Simulation summary

According to r²SCAN, AuAs2 (space group Pnnm) has an electrons per atom (filled shells, Au 5d) of 9.3, a band centre from the Fermi level (filled shells, Au 5d) of -5.54 eV, an electrons per atom (filled shells, As 4s) of 1.8, a band centre from the Fermi level (filled shells, As 4s) of -11.12 eV, an electrons per atom (filled shells, As 4p) of 3.4 and a band centre from the Fermi level (filled shells, As 4p) of -3.77 eV. At the r2SCAN+U level, CsMn2P6O18 (space group P-1) shows an electrons per atom (filled shells, O 2p) of 4.8 and a band centre from the valence band top (filled shells, O 2p) of -4.57 eV. According to r2SCAN+rVV10, Bi5 Pd3 Sr2 (space group Cmc2₁, No. 36) has an electrons per atom (filled shells, Pd 4d) of 9.4, a band centre from the Fermi level (filled shells, Pd 4d) of -3.13 eV, an electrons per atom (filled shells, Bi 6s) of 1.8, a band centre from the Fermi level (filled shells, Bi 6s) of -11.14 eV, an electrons per atom (filled shells, Bi 6p) of 3.5 and a band centre from the Fermi level (filled shells, Bi 6p) of -3.06 eV. According to r²SCAN, Ga1 Pt1 Rh1 Zn1 (space group F-43m, No. 216) has an electrons per atom (filled shells, Ga 4s) of 1.2, a band centre from the Fermi level (filled shells, Ga 4s) of -8.23 eV, an electrons per atom (filled shells, Ga 4p) of 2.5 and a band centre from the Fermi level (filled shells, Ga 4p) of -4.93 eV. At the r²SCAN level, SrCaB2O5 (space group Pbca) shows an electrons per atom (filled shells, B 2p) of 1.1, a band centre from the valence band top (filled shells, B 2p) of -4.10 eV, an electrons per atom (filled shells, O 2p) of 5.1 and a band centre from the valence band top (filled shells, O 2p) of -2.33 eV. According to r²SCAN, In2 Pd2 Zn1 (space group P-3m1, No. 164) has an electrons per atom (filled shells, In 5p) of 2.2 and a band centre from the Fermi level (filled shells, In 5p) of -3.22 eV. At the r2SCAN+rVV10 level, Ba1 Hf1 Sb2 (space group R-3m, No. 166) shows an electrons per atom (filled shells, Ba 5p) of 6.0, a band centre from the Fermi level (filled shells, Ba 5p) of -13.73 eV, an electrons per atom (filled shells, Hf 5d) of 2.8, an electrons per atom (filled shells, Sb 5s) of 1.7, a band centre from the Fermi level (filled shells, Sb 5s) of -9.06 eV and an electrons per atom (filled shells, Sb 5p) of 4.2. At the r²SCAN level, Ga2 Ge1 Ta5 (space group I4/mcm, No. 140) shows an electrons per atom (filled shells, Ge 4s) of 1.2, a band centre from the Fermi level (filled shells, Ge 4s) of -10.19 eV, an electrons per atom (filled shells, Ge 4p) of 2.9 and a band centre from the Fermi level (filled shells, Ge 4p) of -4.54 eV. According to r2SCAN+rVV10, As1 Au1 Cs1 Rb1 (space group P2₁/m, No. 11) has an electrons per atom (filled shells, As 4s) of 1.8, a band centre from the valence band top (filled shells, As 4s) of -10.03 eV, an electrons per atom (filled shells, As 4p) of 4.4 and a band centre from the valence band top (filled shells, As 4p) of -1.66 eV. At the r2SCAN+rVV10 level, BiSc5Te4 (space group Immm) shows an electrons per atom (filled shells, Te 5s) of 1.7, a band centre from the Fermi level (filled shells, Te 5s) of -12.94 eV, an electrons per atom (filled shells, Te 5p) of 4.7 and a band centre from the Fermi level (filled shells, Te 5p) of -4.64 eV. According to r2SCAN+rVV10, Li3ZrCl7 (space group Cm) has an electrons per atom (filled shells, Zr 4d) of 2.4, an electrons per atom (filled shells, Cl 3p) of 5.5 and a band centre from the valence band top (filled shells, Cl 3p) of -1.52 eV. According to r²SCAN, Gd3 Na1 O14 Sb2 Ti2 (space group C2/m, No. 12) has an electrons per atom (filled shells, Gd 5d) of 1.1, a band centre from the valence band top (filled shells, Gd 5d) of -2.52 eV, an electrons per atom (filled shells, Gd 4f) of 7.1, a band centre from the valence band top (filled shells, Gd 4f) of -2.39 eV, an electrons per atom (filled shells, Ti 3d) of 1.9 and a band centre from the valence band top (filled shells, Ti 3d) of -3.45 eV. At the r²SCAN level, Ag5 Ca3 Ga6 (space group Immm, No. 71) shows an electrons per atom (filled shells, Ag 4d) of 9.8, a band centre from the Fermi level (filled shells, Ag 4d) of -5.31 eV, an electrons per atom (filled shells, Ga 4s) of 1.3, a band centre from the Fermi level (filled shells, Ga 4s) of -6.36 eV, an electrons per atom (filled shells, Ga 4p) of 2.5 and a band centre from the Fermi level (filled shells, Ga 4p) of -3.09 eV. According to r²SCAN, Au4 Ge3 La2 Sn1 (space group P-4m2, No. 115) has an electrons per atom (filled shells, La 5d) of 2.1, a band centre from the Fermi level (filled shells, La 5d) of -2.68 eV, an electrons per atom (filled shells, La 4f) of 0.2, a band centre from the Fermi level (filled shells, La 4f) of -1.90 eV, an electrons per atom (filled shells, Au 5d) of 9.6 and a band centre from the Fermi level (filled shells, Au 5d) of -5.29 eV. At the r²SCAN level, Ga2 Ir4 Mg1 Sc1 (space group P4/mmm, No. 123) shows an electrons per atom (filled shells, Ga 4p) of 2.4 and a band centre from the Fermi level (filled shells, Ga 4p) of -4.16 eV. According to r2SCAN+rVV10, Cl4 Np2 O5 (space group P-1, No. 2) has an electrons per atom (filled shells, Np 6d) of 1.8, a band centre from the valence band top (filled shells, Np 6d) of -3.47 eV, an electrons per atom (filled shells, Np 5f) of 3.7, a band centre from the valence band top (filled shells, Np 5f) of -2.35 eV, an electrons per atom (filled shells, O 2p) of 4.2 and a band centre from the valence band top (filled shells, O 2p) of -3.11 eV.